crystal	space group	system	theory	density of states within about 0.4 eV of the Fermi level [states/eV per atom]
A15 tungsten	-	point defect Zn_W (12-fold site), 1 out of 32	DFT-PBEsol	0.454
Pt4AgTe8	I-4m2	-	DFT (LDA)	0.441
Nb₄AuZnC₂	No. 187	point defect Cᵢ[0], supercell of 32 atoms	BLYP	0.460
Sc₅Si₃	No. 193	-	DFT (LDA)	0.735